DFT results

## SbNOF₆ [P1̄, triclinic]
r2SCAN+rVV10 results
shear modulus: 11 GPa
Young's modulus E: 29 GPa

## Y$_{2}$LaCaTe$_{4}$ [P4/mmm]
r2SCAN+rVV10 results
shear modulus: 30 GPa
Young's modulus E: 76 GPa

## CaB$_{2}$C$_{16}$ [Cm]
r2SCAN results
shear modulus: 85 GPa
Young's modulus E: 202 GPa

## PdTe2Cl6 [P-1]
r2SCAN+rVV10 results
shear modulus: 7 GPa
Young's modulus E: 19 GPa

## BeSc$_{2}$Si$_{3}$ [P6/mmm]
r2SCAN+rVV10 results
shear modulus: 82 GPa
Young's modulus E: 196 GPa

## Na2PdH4 [I4/mmm]
r2SCAN+rVV10 results
shear modulus: 13 GPa
Young's modulus E: 34 GPa

## Pr$_{2}$BaTe$_{2}$F$_{4}$ [I4/mmm]
r2SCAN results
shear modulus: 38 GPa
Young's modulus E: 97 GPa

## TiCoCs$_{4}$O$_{6}$ [Amm2]
r2SCAN+U results
shear modulus: 13 GPa
Young's modulus E: 36 GPa

## Cr$_{2}$Sr$_{3}$O$_{5}$ [Immm]
r2SCAN results
shear modulus: 73 GPa
Young's modulus E: 180 GPa

## In$_{2}$NiLi$_{2}$O$_{5}$ [C2/c]
r2SCAN results
shear modulus: 76 GPa
Young's modulus E: 191 GPa

## BaHo₂PdO₅ [Pnma, orthorhombic]
r2SCAN results
shear modulus: 61.8 GPa
Young's modulus E: 159 GPa

## YSiS [P3m1]
PBEsol results
shear modulus: 48 GPa
Young's modulus E: 124 GPa

## PbBi3 [R-3m]
r2SCAN+rVV10 results
shear modulus: 10 GPa
Young's modulus E: 28 GPa

## Sc$_{2}$B$_{2}$O [R$\bar{3}$m]
r2SCAN results
shear modulus: 169 GPa
Young's modulus E: 392 GPa

## GaFe$_{2}$Bi$_{3}$O$_{9}$ [Cc]
r2SCAN+U results
shear modulus: 41.8 GPa

## LiHoMgWN4 [P21/c]
r2SCAN results
shear modulus: 31 GPa
Young's modulus E: 84 GPa